{"formula": "aqueous reaction H2O + C2H8O2Si2 (SMILES O[Si]1(O)C[SiH2]C1) → Si(OH)3(CH2SiH2CH3)", "case": "undissociated molecules at 1 mol/L in pure water, no explicit solvent", "xc": "ωB97M-V/SMD//B3LYP-D4", "remark": "checked against only a few measurements", "free energy of reaction ΔG_r (T = 25 °C) [kJ mol⁻¹]": -151.0, "reaction energy (electronic, no ZPE or thermal corrections) [kJ mol⁻¹]": -186.7}
{"formula": "aqueous reaction H6F2O4Si4 (SMILES F[Si]1(F)O[SiH2]O[SiH2]O[SiH2]O1) + H3PO4 → SiF2(OP(O)(OH)2)(OSiH2OSiH2OSiH2OH)", "case": "undissociated molecules at 1 mol/L in pure water, no explicit solvent", "xc": "ωB97M-V/SMD//B3LYP-D4", "remark": "checked against only a few measurements", "free energy of reaction ΔG_r (T = 25 °C) [kJ mol⁻¹]": 35.2, "reaction energy (electronic, no ZPE or thermal corrections) [kJ mol⁻¹]": -21.5}
{"formula": "solution-phase reaction H3PO4 + Ti(OH)3(NHTiF3) → TiF3(OP(O)(OH)2) + Ti(OH)3(NH2) (solvent: water)", "case": "undissociated molecules at 1 mol/L in pure water, no explicit solvent", "xc": "DLPNO-CCSD(T)/CBS//B3LYP-D4 plus ωB97M-V/SMD solvation", "remark": "checked against only a few measurements", "free energy of reaction ΔG_r (T = 25 °C) [kJ mol⁻¹]": -92.8}
{"formula": "reaction S(O)2(OH)(OOH) + SiH2(OH)(SiH3) → H2SO4 + SiH2(OH)(OSiH3) in aqueous solution", "case": "undissociated molecules at 1 mol/L in pure water, no explicit solvent", "xc": "r2SCAN-D4/SMD//B3LYP-D4", "remark": "checked against only a few measurements", "free energy of reaction ΔG_r (T = 25 °C) [kJ mol⁻¹]": -540.0}